Calculated properties

N-decorated O vacancy near the interface of amorphous Al2O3 on amorphous InGaZn4O7, 1.0 Å into the amorphous InGaZn4O7 from interface 1; HSE06 (remark: one site in one model); total spin moment in charge state +2 1 μB; nearest-neighbour distance of the N atom (N–O), q = +2 1.308 Å; IAO charge on the nitrogen atom (q = +2) -0.43 e; largest local magnetic moment by Hirshfeld analysis, on N, charge state +2 0.60 μB
α-Al2O3, Ge-on-Al substitution, charge -1, no free-carrier scattering, 1e20 defects/cm³, averaged over directions; r2SCAN + T-matrix and Boltzmann transport (remark: this method missed its lab check on dopants that give free carriers); lattice thermal conductivity κL at 300 K in the mass-only approximation for defect scattering 34.1 W/m·K